Computed values

Al<sub>2</sub>PSb (No. 122), S dopant on a Sb site (S<sub>Sb</sub>), 1 out of 10 by r2SCAN meta-GGA → calculated widest band gap in the vicinity of the Fermi level 1.487 eV, calculated E<sub>LUMO</sub> − E<sub>HOMO</sub> 0.000 eV
Ba<sub>2</sub>CaSnSe<sub>4</sub> (No. 10), Bi dopant on a Sn site (Bi<sub>Sn</sub>), 1 out of 4 by HSE06 hybrid DFT → calculated widest band gap in the vicinity of the Fermi level 1.279 eV, calculated E<sub>LUMO</sub> − E<sub>HOMO</sub> 0.518 eV, total magnetic moment per cell 1 μB, highest spin moment of any atom 0.294 μB